We ran PBEsol+SOC on L12 uranium trialuminide (remark: not the ground state) and found that its density of states N(E) averaged over approximately E$_{F}$ ± 0.2 eV is 1.612 states/eV per atom, its maximum site-projected spin moment is 1.465 μB and its largest orbital moment magnitude on any atom is 1.544 μB.

We ran DFT-LDA on orthorhombic NiRhAl$_{2}$ [Imm2] and found that its average volume per atom is 12.7 A^3/atom.

We ran r²SCAN on tetragonal Sc$_{4}$Fe [I4/m] (uniaxial [001] strain of +3%) and found that its average strain perpendicular to the loading direction is -0.903 %.

We ran PET-OMAD-S+D3(BJ) (machine-learned potential) on orthorhombic Ga$_{2}$AsP [Pmc2$_{1}$] and found that its Debye temperature Θ$_{D}$ from the average sound velocity is 351.2 K.

When tetragonal Fe$_{3}$CoNi$_{4}$ [P4/mmm] is calculated with GGA-PBEsol, the average volume per atom is 10.7 A^3/atom.

When NbCu7 [Fm-3m] is calculated with GGA-PBEsol, the average volume per atom is 12.4 A^3/atom.

We ran r²SCAN on rhombohedral Al$_{2}$PAs [R3m] (biaxially strained by -2.4% in the (10-10) plane) and found that its average volume per atom is 20.9 A^3/atom.

We ran GGA-PBEsol on rhombohedral Cd$_{4}$Sn$_{3}$Se$_{2}$Te$_{5}$ [R3m] and found that its average volume per atom is 27.3 A^3/atom.

We ran rev-vdW-DF2 on trigonal Mo$_{3}$VS$_{2}$Se$_{6}$ [P3m1] and found that its density ρ is 6.233 g/cc, its mean nearest-neighbour (NN) spacing is 2.494 angstrom, its a is 3.264 angstrom, its unit-cell edge length c is 25.31 angstrom and its ⟨d⟩ from the Mo site to its 6 NNs is 2.536 angstrom.

When a sheet of Hg6TeS3Se2 (+0.8% biaxial strain in its plane) is calculated with r²SCAN, the calculated min. direct gap is 0.585 eV.

We ran HSE on orthorhombic Sb$_{4}$N$_{6}$O [Pnnm] and found that its density ρ is 4.155 g/cc, its mean nearest-neighbour (NN) spacing is 1.923 angstrom, its a is 7.027 angstrom, its b is 8.109 angstrom, its unit-cell edge length c is 8.236 angstrom and its ⟨d⟩ from the Sb site to its 4 NNs is 1.947 angstrom.

We ran r2SCAN-L on orthorhombic SrCaMg$_{2}$Ag$_{4}$ [Pmm2] (biaxially strained by -1.2% in the (010) plane) and found that its density of states N(E) averaged over approximately E$_{F}$ ± 0.2 eV is 0.472 states/eV per atom.

We ran MACE-MPA-0 (machine-learned potential) on monoclinic K$_{2}$AuCuSe$_{2}$ [C2/m] (biaxially strained by -1.5% in the (010) plane) and found that its total energy per atom referenced to zero strain is 2.287 meV atom⁻¹ and its mean in-plane stress σ$_{∥}$ (positive = tensile) is -0.776 GPa.

We ran MACE-MPA-0 (machine-learned potential) on CrFe3 [Pm-3m] and found that its longitudinal sound speed in the polycrystalline material is 4.698 km/s, its transverse sound velocity v$_{t}$ of the polycrystalline aggregate is 2.715 km/s and its Debye temperature Θ$_{D}$ from the average sound velocity is 405.5 K.

When trigonal SrZrSeO$_{6}$ [P312] (constrained to the SrZrTeO$_{6}$ lattice) is calculated with SCAN, the calculated min. direct gap is 2.329 eV.

When orthorhombic HfTi$_{3}$SiC$_{2}$ [Cmcm] is calculated with PET-MAD-S 1.6 (machine-learned potential), the average volume per atom is 13.3 A^3/atom.

We ran GGA-PBEsol on tetragonal Mg$_{3}$Y$_{4}$Ga [P4/mmm] (biaxially strained by +4.5% in the (001) plane, cell otherwise fixed) and found that its density of states N(E) averaged over approximately E$_{F}$ ± 0.2 eV is 1.060 states/eV per atom, its total energy per atom referenced to zero strain is 30.75 meV atom⁻¹ and its mean in-plane stress σ$_{∥}$ (positive = tensile) is 4.047 GPa.

When rhombohedral PdSnBi [R-3m] is calculated with rVV10, the min. optical phonon freq. at Γ (imag. as negative) is 41.26 1/cm.

When cubic Ti$_{3}$Cu [Pm-3m] (biaxially strained by +1% in the (110) plane) is calculated with GGA-PBEsol, the calculated VBM–CBM gap is 0.00 eV.

We ran r²SCAN on monoclinic ScAlN$_{2}$ [C2/m] (constrained to the InAlN$_{2}$ lattice) and found that its m$_{h}$* (harmonic average over directions) is 0.457 m_0.

We ran PET-OMat-S (machine-learned potential) on Ce2Ir3PdSi4 [P-4m2] (at 2.5 GPa) and found that its average volume per atom is 17.1 A^3/atom.

We ran r2SCAN+rVV10 on trigonal TaPt$_{4}$SSe$_{9}$ [P3m1] and found that its density of states N(E) averaged over approximately E$_{F}$ ± 0.4 eV is 0.207 states/eV per atom.

When monoclinic AgAuCdO$_{2}$ [C2/c] is calculated with r²SCAN, the average volume per atom is 17.9 A^3/atom.

When Rb2TlLuCl6 [P4/mmm] is calculated with GGA-PBEsol, the electron effective mass m* is 0.84 m_0.